Calculated properties

When Tl2TiFCl4 [P4/mmm] is calculated with SevenNet-l3i5 (machine-learned potential), the formation enthalpy is -1.7 eV atom⁻¹.

When TiRhAuSn [F-43m] is calculated with HSE06, the formation enthalpy is -0.5 eV atom⁻¹.

We ran HSE06 on RbNaCuP [P21/m] and found that its formation enthalpy is -0.4 eV atom⁻¹.

We ran PET-OMat-S (machine-learned potential) on YCo2P2 [I4/mmm] and found that its formation enthalpy is -1.0 eV atom⁻¹.

We ran RPA@r²SCAN on V2RhAuNi8 [P-4m2] (remark: doubtful: it includes the strain energy of another functional's geometry) and found that its formation enthalpy is 0.0 eV atom⁻¹.

We ran HSE06 on Ba2AuN [Cmcm] (remark: doubtful: it includes the strain energy of another functional's geometry) and found that its formation enthalpy is -0.5 eV atom⁻¹.

When Ti4InN3 [P63/mmc] is calculated with r²SCAN, the formation enthalpy is -1.6 eV atom⁻¹.

We ran AM05 on Cd4S2SeTe [P3m1] and found that its formation enthalpy is -0.5 eV atom⁻¹.

We ran HSE06 on Hf4AlC2Se [P-6m2] (remark: doubtful: it includes the strain energy of another functional's geometry) and found that its formation enthalpy is -1.1 eV atom⁻¹.

We ran optB86b-vdW on RbCoF3 [P4/mmm] and found that its formation enthalpy is -2.3 eV atom⁻¹.

When Au2In4Sb [I4mm] is calculated with PBEsol, the formation enthalpy is 0.0 eV atom⁻¹.

We ran SevenNet-l3i5 (machine-learned potential) on InAl5AsSb5 [P3m1] and found that its formation enthalpy is -0.2 eV atom⁻¹.

We ran HSE06 on BaZrIrAl [F-43m] and found that its formation enthalpy is 0.0 eV atom⁻¹.

We ran PBEsol on EuS2 [P21/c] and found that its formation enthalpy is -1.6 eV atom⁻¹.

When Ti5Ir4Al [P4/mmm] is calculated with PBEsol, the formation enthalpy is -0.7 eV atom⁻¹.

When WMo2SnSe8 [P3m1] is calculated with vdW-DF2, the formation enthalpy is -0.3 eV atom⁻¹.

When CsMoBr6 [R-3m] is calculated with r²SCAN, the formation enthalpy is -1.1 eV atom⁻¹.

When HfNb2N [Cmc21] is calculated with r²SCAN, the formation enthalpy is -0.8 eV atom⁻¹.

We ran MACE-MPA-0 (machine-learned potential) on Ti3Ir2Cu [P-3m1] and found that its formation enthalpy is -0.6 eV atom⁻¹.

We ran AM05 on chalcopyrite cadmium silicon diarsenide and found that its formation enthalpy is -0.1 eV atom⁻¹. In the lab, it shows a formation enthalpy of -74.5 kJ/mol.

When Mn2Ni3Zn [P-3m1] is calculated with PET-OMat-S (machine-learned potential), the formation enthalpy is -0.1 eV atom⁻¹.

We ran PET-OMat-S (machine-learned potential) on TiMoRuCo3 [R3m] and found that its formation enthalpy is -0.1 eV atom⁻¹.

When LuBiAl2O6 [P4/mmm] is calculated with PBEsol, the formation enthalpy is -2.6 eV atom⁻¹.

When MgInF5 [Immm] is calculated with PET-MAD-S 1.6 (machine-learned potential), the formation enthalpy is -3.2 eV atom⁻¹.